## LuSe (P63/mmc)
DFT (PBEsol) results
theoretical E$_{gap}$: 0.0 eV

## VIr2Si3 (R3m)
mBEEF results
remark: doubtful: it includes the strain energy of another functional's geometry
enthalpy of formation: -0.6 eV/atom

## B19 TiAu martensite
WC results
remark: doubtful
enthalpy of formation: -0.4 eV/atom

## orthorhombic MgSiAsP (#24), superlattice with 1/1 periodicity
r²SCAN+D4 results
directionally averaged hole effective mass (harmonic mean): 0.319 m0

## monoclinic TaNbAsP (#6), superlattice with 2/2 periodicity
PET-MAD-S 1.6 (machine-learned potential) results
enthalpy of formation: -0.9 eV/atom

## ZrTi2NiSi4 (Pm)
LAK results
density of states N(E) averaged over approximately E$_{F}$ ± 0.4 eV: 0.531 states/eV per atom

## rhombohedral Hf$_{2}$Zr$_{2}$CuZnGa$_{2}$ (#160), superlattice with 4/4 periodicity
optB88-vdW results
density of states N(E) averaged over approximately E$_{F}$ ± 0.4 eV: 0.687 states/eV per atom

## Ta5Cu (P4/mmm)
HSE06 hybrid DFT results
enthalpy of formation: 0.1 eV/atom

## tetragonal Fe$_{3}$Pd$_{2}$Pt$_{2}$Ni (#107), superlattice with 1/1 periodicity
r2SCAN meta-GGA results
net magnetization: 1.5 μB/atom

## tetragonal Nb$_{2}$Ni$_{3}$ (#129)
MACE-MPA-0 (machine-learned potential) results
VRH shear modulus G: 61.18 GPa
polycrystalline Young's modulus (Hill): 163.4 GPa
elastic modulus C$_{11}$: 191.8 GPa
elastic modulus C$_{12}$: 161.2 GPa
elastic modulus C$_{13}$: 123.4 GPa
elastic modulus C$_{33}$: 304.1 GPa
experiment: Nb2Ni3 (amorphous): Young's modulus 125 GPa

## orthorhombic Cs$_{2}$Cu$_{2}$SSe (#38)
HSE06 hybrid DFT results
effective mass of electrons: 0.43 m0

## orthorhombic CrWMn$_{2}$O$_{8}$ (#38), superlattice with 1/1 periodicity
DFT (PBEsol) results
enthalpy of formation: -1.8 eV/atom